{"compound": "Mg4STe3", "space_group": "Amm2", "method": "HISS", "calculated energy gap [eV]": 2.83}
{"compound": "InGa2P2As", "space_group": "I-4m2", "system": "under 0.5 GPa", "method": "evGW0@r2SCAN", "calculated energy gap [eV]": 1.78}
{"compound": "GaAl6BN8", "space_group": "F-43m", "method": "PBEsol", "average volume per atom [Å³/atom]": 10.0}
{"compound": "CaTaNO2", "space_group": "I4/mcm", "method": "r2SCAN", "E_f [eV atom⁻¹]": -2.63}
{"compound": "KH2I", "space_group": "Pmmn", "method": "HSE06", "calculated lowest direct bandgap [eV]": 5.246}
{"compound": "iridium", "system": "-0.75% axial strain in the [111] direction", "lab value": "unstrained Ir (Fm-3m): electron–phonon coupling constant 0.34 (by McMillan's formula, from Tc and Debye temperature with mu* = 0.13); unstrained Ir (fcc, Fm-3m): resistivity 5.3 μΩ cm (273 K), resistivity 4.9 μΩ cm (298 K)", "method": "PBEsol", "e-ph resistivity at 300 K (I ∥ ab) [μΩ·cm]": 4.186, "phonon-limited resistivity along the c axis at 300 K [μΩ·cm]": 4.214, "dimensionless electron–phonon coupling λ_el-ph": 0.390, "electron mean free path at 300 K [nm]": 9.393}
{"compound": "LaNiO4", "space_group": "P-1", "system": "+2% uniaxial strain along [001]", "method": "PBEsol+SOC", "net magnetic moment μ [μB/atom]": 0.16}
{"compound": "aluminum orthoniobate", "space_group": "P21212", "method": "revTPSS", "calculated lowest direct bandgap [eV]": 2.683}
{"compound": "Cu2MnGeS2Te2", "space_group": "Fmm2", "method": "PBEsol", "average volume per atom [Å³/atom]": 22.1}
{"compound": "RePt8", "space_group": "I4/mmm", "method": "HSE06", "remark": "without LO-TO splitting", "maximum zone-center phonon frequency (no LO-TO splitting) [1/cm]": 182}
{"compound": "V2TiSiC4", "space_group": "P3m1", "system": "on the lattice of Ta2TiSiC4", "method": "PBEsol", "calculated energy gap [eV]": 0.00}
{"compound": "TiIrCu4", "space_group": "F-43m", "method": "PBEsol", "electron-phonon resistivity at 300 K [μΩ·cm]": 42.6}
{"compound": "Y2CuLiC", "space_group": "P4/mmm", "method": "PBEsol", "average volume per atom [Å³/atom]": 18.5}
{"compound": "ScRhNiCd", "space_group": "F-43m", "method": "HSE06", "E_f [eV atom⁻¹]": -0.57}
{"compound": "BaPdSiGe2", "space_group": "Fmm2", "method": "vdW-DF3-opt1", "average DOS within approximately ±0.4 eV of the Fermi level [states/eV per atom]": 0.361}
{"compound": "YHfPt4Zn2", "space_group": "P-6m2", "method": "r2SCAN", "e-ph resistivity at 300 K (I ∥ ab) [μΩ·cm]": 18.90, "phonon-limited resistivity along the c axis at 300 K [μΩ·cm]": 26.47, "dimensionless electron–phonon coupling λ_el-ph": 0.315, "electron mean free path at 300 K [nm]": 8.429}